Calculated properties

According to r2SCAN, 4H-SiC (P63mc) with P on 2.78% of the C sites (1.3×10²¹ cm⁻³) (periodic array of neutral dopants, site beside 4 Si (hexagonal), at the undoped r2SCAN lattice, site symmetry 3m, no spin-orbit coupling) (remark: not checked against measurements; another form is close in energy, and other methods may prefer it) has a free-electron density normalized to the dopant density (n/N_dop) of 1. At the r2SCAN level, InGaZnO4 (R3m) with Sn on 4% of the Ga sites (4.9×10²⁰ cm⁻³) (crystal with Ga and Zn in separate layers, periodic array of neutral dopants, at the undoped r2SCAN lattice, no spin-orbit coupling) (remark: not checked against measurements) shows a free-electron density normalized to the dopant density (n/N_dop) of 1. At the r2SCAN level, P-doped 3C-SiC (F-43m) with 3.12% of the C sites substituted (1.5×10²¹ cm⁻³) (periodically doped with neutral impurities, r2SCAN cell parameters from before doping, excluding SOC) (remark: not checked against measurements) shows a free-electron density normalized to the dopant density (n/N_dop) of 1. According to HSE06 on r2SCAN geometries, SiGe:Bi (F-43m, N_Bi = 3.7×10²⁰ cm⁻³, 1.56% of Ge sites) (long-range-ordered alloy, regularly spaced neutral dopants, constrained to the pristine r2SCAN cell, no SO coupling) (remark: not checked against measurements) has a free-electron density normalized to the dopant density (n/N_dop) of 1 and a calculated undoped host band gap of 1.092 eV. At the LAK on r2SCAN geometries level, InGaZnO4 (R3m) with Ti on 6.25% of the In sites (7.7×10²⁰ cm⁻³) (crystal with Ga and Zn in separate layers, periodic array of neutral dopants, at the undoped r2SCAN lattice, no spin-orbit coupling) (remark: not checked against measurements; one dopant per cell can't show mixed charge states; dopant states pin the Fermi level, so the carrier count is an estimate) shows a free-electron density normalized to the dopant density (n/N_dop) of 0.87. According to HSE06 on r2SCAN geometries, bulk ZnO (P63mc) in which bromine occupies 6.25% of the oxygen positions (impurity density 2.6×10²¹ cm⁻³) (periodically doped with neutral impurities, r2SCAN cell parameters from before doping, excluding SOC) (remark: not checked against measurements) has a free-electron density normalized to the dopant density (n/N_dop) of 1 and a calculated undoped host band gap of 2.514 eV. At the TASK on r2SCAN geometries level, ZnO:Mo (P6_3mc, N_Mo = 8.8×10²⁰ cm⁻³, substitutional on 2.08% of the Zn sublattice) (periodically doped with neutral impurities, r2SCAN cell parameters from before doping, excluding SOC) (remark: not checked against measurements; one dopant per cell can't show mixed charge states) shows a free-electron density normalized to the dopant density (n/N_dop) of 2. According to r2SCAN, In2O3 (Ia-3) with F on 4.17% of the O sites (1.9×10²¹ cm⁻³) (periodic array of neutral dopants, at the undoped r2SCAN lattice, no spin-orbit coupling) (remark: not checked against measurements) has a free-electron density normalized to the dopant density (n/N_dop) of 1. According to LAK on r2SCAN geometries, In₂O₃ (Ia-3) doped with tin to 9.5×10²⁰ cm⁻³ (3.12% of the indium sites) (charge-neutral periodic doping, site bonded to 6 oxygen atoms, cell fixed to the undoped r2SCAN lattice, dopant site symmetry -3, no spin-orbit interaction) (remark: not checked against measurements; another form is close in energy, and other methods may prefer it) has a free-electron density normalized to the dopant density (n/N_dop) of 1. According to TASK on r2SCAN geometries, c-Si (Fd-3m) containing 1.5×10²¹ Sb atoms per cm³ on lattice sites (3.12 at.%) (periodically doped with neutral impurities, r2SCAN cell parameters from before doping, excluding SOC) (remark: not checked against measurements) has a free-electron density normalized to the dopant density (n/N_dop) of 1. At the r2SCAN level, 3C-SiC (F-43m) with Bi on 0.926% of the C sites (4.5×10²⁰ cm⁻³) (periodic array of neutral dopants, at the undoped r2SCAN lattice, no spin-orbit coupling) (remark: not checked against measurements) shows a free-electron density normalized to the dopant density (n/N_dop) of 1. According to HSE06 on r2SCAN geometries, Fd-3m Ge_(1−x)Sb_x with x = 0.781% (3.4×10²⁰ substitutional Sb atoms per cm³) (periodically repeated neutral dopants, lattice constants fixed at the undoped r2SCAN values, no SOC, L-point conduction band edge) (remark: not checked against measurements) has a free-electron density normalized to the dopant density (n/N_dop) of 1. At the HSE06 on r2SCAN geometries level, Zr-substituted InGaZnO₄ (R3m, 25% of the In sublattice, 3.1×10²¹ cm⁻³) (non-SOC calculation, crystal with distinct Ga and Zn layers, ordered array of charge-neutral dopants, undoped lattice constants from r2SCAN) (remark: not checked against measurements) shows a free-electron density normalized to the dopant density (n/N_dop) of 1 and a calculated undoped host band gap of 2.996 eV. According to LAK on r2SCAN geometries, ZnO:Ta (P6_3mc, N_Ta = 8.8×10²⁰ cm⁻³, substitutional on 2.08% of the Zn sublattice) (neutral dopants in a periodic supercell, lattice constants fixed at the undoped r2SCAN values, 3m site symmetry, without SOC) (remark: not checked against measurements; one dopant per cell can't show mixed charge states) has a free-electron density normalized to the dopant density (n/N_dop) of 1. At the LAK on r2SCAN geometries level, 1.5×10²¹ cm⁻³ Sb-doped Si₃Ge (P-4m2 host, Si-site dopant fraction 4.17%) (ordered alloy, periodic array of neutral dopants, site beside 2 Si and 2 Ge, at the undoped r2SCAN lattice, site symmetry mm2, no spin-orbit coupling) (remark: not checked against measurements; another form is close in energy, and other methods may prefer it) shows a free-electron density normalized to the dopant density (n/N_dop) of 1. According to r2SCAN, the P-4m2 phase of Si₃Ge with tellurium substituted for 2.08% of its germanium atoms (2.5×10²⁰ dopants per cm³) (long-range-ordered alloy, regularly spaced neutral dopants, constrained to the pristine r2SCAN cell, no SO coupling) (remark: not checked against measurements; one dopant per cell can't show mixed charge states) has a free-electron density normalized to the dopant density (n/N_dop) of 2. According to LAK on r2SCAN geometries, GaN (P63mc) with Si on 2.78% of the Ga sites (1.2×10²¹ cm⁻³) (periodic array of neutral dopants, at the undoped r2SCAN lattice, no spin-orbit coupling) (remark: not checked against measurements) has a free-electron density normalized to the dopant density (n/N_dop) of 1. According to TASK on r2SCAN geometries, P-doped 3C-SiC (F-43m) with 6.25% of the Si sites substituted (3.0×10²¹ cm⁻³) (periodically doped with neutral impurities, r2SCAN cell parameters from before doping, excluding SOC) (remark: not checked against measurements) has a free-electron density normalized to the dopant density (n/N_dop) of 1. At the TASK on r2SCAN geometries level, GaN (P63mc) with Ge on 1.39% of the Ga sites (6.1×10²⁰ cm⁻³) (periodic array of neutral dopants, at the undoped r2SCAN lattice, no spin-orbit coupling) (remark: not checked against measurements) shows a free-electron density normalized to the dopant density (n/N_dop) of 1. At the TASK on r2SCAN geometries level, R3m-structured InGaZnO₄ with 7.7×10²⁰ Ti atoms per cubic centimeter in place of 6.25% of its Zn atoms (non-SOC calculation, crystal with distinct Ga and Zn layers, ordered array of charge-neutral dopants, undoped lattice constants from r2SCAN) (remark: not checked against measurements) shows a free-electron density normalized to the dopant density (n/N_dop) of 2. At the LAK on r2SCAN geometries level, bulk ZnO (P63mc) in which gallium occupies 2.78% of the zinc positions (impurity density 1.2×10²¹ cm⁻³) (periodically doped with neutral impurities, r2SCAN cell parameters from before doping, excluding SOC) (remark: not checked against measurements) shows a free-electron density normalized to the dopant density (n/N_dop) of 1. At the TASK on r2SCAN geometries level, β-Ga2O3 (C2/m) with Hf on 2.5% of the Ga sites (9.5×10²⁰ cm⁻³) (periodic array of neutral dopants, site beside 6 O, at the undoped r2SCAN lattice, no spin-orbit coupling) (remark: not checked against measurements) shows a free-electron density normalized to the dopant density (n/N_dop) of 1. According to r2SCAN, Fd-3m Si_(1−x)Bi_x with x = 1.56% (7.7×10²⁰ substitutional Bi atoms per cm³) (periodically doped with neutral impurities, r2SCAN cell parameters from before doping, excluding SOC) (remark: not checked against measurements) has a free-electron density normalized to the dopant density (n/N_dop) of 1. According to LAK on r2SCAN geometries, GaN (P63mc) with Sn on 2.78% of the Ga sites (1.2×10²¹ cm⁻³) (periodic array of neutral dopants, at the undoped r2SCAN lattice, no spin-orbit coupling) (remark: not checked against measurements) has a free-electron density normalized to the dopant density (n/N_dop) of 1. According to LAK on r2SCAN geometries, SiGe:P (F-43m, N_P = 2.2×10²⁰ cm⁻³, 0.926% of Ge sites) (long-range-ordered alloy, regularly spaced neutral dopants, constrained to the pristine r2SCAN cell, no SO coupling) (remark: not checked against measurements) has a free-electron density normalized to the dopant density (n/N_dop) of 1. At the TASK on r2SCAN geometries level, the F-43m phase of InP with S-for-P substitution at 6.25% of the P positions (doping level 1.2×10²¹ cm⁻³) (periodically arranged neutral impurities, cell dimensions from r2SCAN+rVV10 for the undoped crystal, no spin-orbit interaction) (remark: not checked against measurements) shows a free-electron density normalized to the dopant density (n/N_dop) of 1. According to r2SCAN, Ce-substituted InGaZnO₄ (R3m, 11.1% of the Ga sublattice, 1.4×10²¹ cm⁻³) (non-SOC calculation, crystal with distinct Ga and Zn layers, ordered array of charge-neutral dopants, undoped lattice constants from r2SCAN) (remark: not checked against measurements; one dopant per cell can't show mixed charge states; dopant states pin the Fermi level, so the carrier count is an estimate) has a free-electron density normalized to the dopant density (n/N_dop) of 0.26. At the TASK on r2SCAN geometries level, InGaZnO4 (R3m) with Ge on 6.25% of the Zn sites (7.7×10²⁰ cm⁻³) (crystal with Ga and Zn in separate layers, periodic array of neutral dopants, at the undoped r2SCAN lattice, no spin-orbit coupling) (remark: not checked against measurements) shows a free-electron density normalized to the dopant density (n/N_dop) of 2. At the TASK on r2SCAN geometries level, heavily arsenic-doped 3C-SiC (F-43m) with 1.56% carbon-site substitution (7.6×10²⁰ cm⁻³) (periodically doped with neutral impurities, r2SCAN cell parameters from before doping, excluding SOC) (remark: not checked against measurements) shows a free-electron density normalized to the dopant density (n/N_dop) of 1. At the LAK on r2SCAN geometries level, 3C-SiC (F-43m) with N on 1.56% of the C sites (7.6×10²⁰ cm⁻³) (periodic array of neutral dopants, at the undoped r2SCAN lattice, no spin-orbit coupling) (remark: not checked against measurements) shows a free-electron density normalized to the dopant density (n/N_dop) of 1. According to HSE06 on r2SCAN geometries, InAs:S (F-43m, N_S = 6.6×10²⁰ cm⁻³, 3.7% of As sites) (periodically arranged neutral impurities, cell dimensions from r2SCAN+rVV10 for the undoped crystal, no spin-orbit interaction) (remark: not checked against measurements) has a free-electron density normalized to the dopant density (n/N_dop) of 1 and a calculated undoped host band gap of 0.394 eV. According to HSE06 on r2SCAN geometries, SiGe:P (F-43m, N_P = 3.7×10²⁰ cm⁻³, 1.56% of Ge sites) (long-range-ordered alloy, regularly spaced neutral dopants, constrained to the pristine r2SCAN cell, no SO coupling) (remark: not checked against measurements) has a free-electron density normalized to the dopant density (n/N_dop) of 1 and a calculated undoped host band gap of 1.092 eV.